Computed values

Calculations on MoGeSi (#107) with vdW-DF-cx yield a Fermi-level density of states of 0.116 states/eV per atom.
With PET-MAD-S 1.6 (machine-learned potential), we obtain for Ag2CuSn (Pm) an average volume per atom of 17.3 Å³ per atom.
With SevenNet-l3i5 (machine-learned potential), we obtain for Ni2Pd (P-6m2) a formation energy of 0.07 eV per atom.
With DFT (PBE), we obtain for Pb₂P₂O₇ (lead(II) pyrophosphate) (#14) (+4.5% biaxial strain in the (001) plane, other dimensions held) an average electron effective mass of 1.01 m_0.